Calculated properties

1. potassium carbide (KC) (I4₁/acd), B-on-C substitution, 1 in 16: DFT (r2SCAN) total spin magnetic moment of the cell 1 Bohr magnetons, maximum site-projected spin moment 0.166 Bohr magnetons
2. BaNi2V2O8 (R-3), S substituting for O (site 2 of 2), 1 in 32: DFT-PBEsol total spin magnetic moment of the cell 0.000 Bohr magnetons, maximum site-projected spin moment 1.370 Bohr magnetons
3. AgInTe2 (I-42d), Pb substituting for In, 1 in 8: DFT (r2SCAN) (remark: doubtful) total spin magnetic moment of the cell 0.500 Bohr magnetons, maximum site-projected spin moment 0.065 Bohr magnetons
4. ε-InSe (P-6m2), Na substituting for Se (site 2 of 2), 1 in 16: DFT (LDA) (remark: doubtful) total spin magnetic moment of the cell 0.413 Bohr magnetons, maximum site-projected spin moment 0.022 Bohr magnetons
5. calcium gallium nitride (Ca₅Ga₂N₄) (P2₁/c), Sc-on-Ca substitution (site 3 of 3), 1 in 20: r2SCAN+rVV10 (remark: doubtful: the moment doesn't fit the electron count, so bands are partly filled on this k-mesh) total spin magnetic moment of the cell 2.705 Bohr magnetons, maximum site-projected spin moment 0.054 Bohr magnetons
6. niobium oxide (Nb₂O₅) (C2/m), Co-on-Nb substitution, 25% Co: vdW-DF-cx total spin magnetic moment of the cell 2 Bohr magnetons, maximum site-projected spin moment 1.069 Bohr magnetons
7. tin oxide (Sn₃O₄) (P2₁/c), W-on-Sn substitution (6-fold site), 1 in 12: mBEEF (remark: doubtful: the moment doesn't fit the electron count, so bands are partly filled on this k-mesh) total spin magnetic moment of the cell 1.778 Bohr magnetons, maximum site-projected spin moment 1.115 Bohr magnetons
8. Al₄N₃P (Cmc2₁), neutral H interstitial, 48-atom cell: optB86b-vdW total spin magnetic moment of the cell 1 Bohr magnetons, maximum site-projected spin moment 0.180 Bohr magnetons
9. scandium nickel aluminum oxide (ScNiAlO₄) (Imma), neutral Al-site vacancy, 28-atom cell: DFT (r2SCAN) (remark: not the ground state) total spin magnetic moment of the cell 5 Bohr magnetons, maximum site-projected spin moment 1.242 Bohr magnetons
10. corundum-type In₂O₃, As-on-O substitution, 1 in 24: v2-sregTM total spin magnetic moment of the cell 1.05 Bohr magnetons, maximum site-projected spin moment 0.316 Bohr magnetons
11. ilmenite-type ZnSiO₃ (R3̄), Na-on-Zn substitution, 1 in 8: DFT-PBEsol total spin magnetic moment of the cell 1 Bohr magnetons, maximum site-projected spin moment 0.055 Bohr magnetons
12. cadmium arsenide (CdAs₂) (I4₁22), Nb-on-Cd substitution, 1 in 8: TASK total spin magnetic moment of the cell 1 Bohr magnetons, maximum site-projected spin moment 0.814 Bohr magnetons
13. rubidium scandium chromium oxide (RbScCr₂O₈) (C2/m), neutral Sc antisite on the Cr site, 36-atom cell: DFT (r2SCAN) total spin magnetic moment of the cell 1 Bohr magnetons, maximum site-projected spin moment 0.360 Bohr magnetons
14. double perovskite Sr₂NiWO₆ (I4/m), Cu-on-Ni substitution, 1 in 4: DFT (r2SCAN) (remark: doubtful: two programs disagree under PBEsol) total spin magnetic moment of the cell 5 Bohr magnetons
15. lithium silver aluminum selenide (LiAgAl₂Se₄) (I4̄), neutral Ag antisite on the Al site (site 1 of 2), 32-atom cell: DFT (r2SCAN) (remark: doubtful: the moment doesn't fit the electron count, so bands are partly filled on this k-mesh) total spin magnetic moment of the cell 1.349 Bohr magnetons, maximum site-projected spin moment 0.179 Bohr magnetons
16. CuBC4N4 (P-43m), Hg substituting for B, 1 in 4: DFT (LDA) total spin magnetic moment of the cell 0.999 Bohr magnetons, maximum site-projected spin moment 0.185 Bohr magnetons